Simulation summary

r2SCAN+rVV10 predicts that KHC2O4 (P21/c) has a constant-volume specific heat capacity at 298 K of 0.873 J/g·K.
DFT-r2SCAN gives La3Si2O8F (C2/c) a constant-volume specific heat capacity at 298 K of 0.413 J/g·K.
DFT-r2SCAN predicts that the lanthanum yttrium oxide LaYO3 (Ibca) has a constant-volume specific heat capacity at 298 K of 0.380 J/g·K.
DFT-r2SCAN predicts that Al2CS (I-42d) has a constant-volume specific heat capacity at 298 K of 0.739 J/g·K.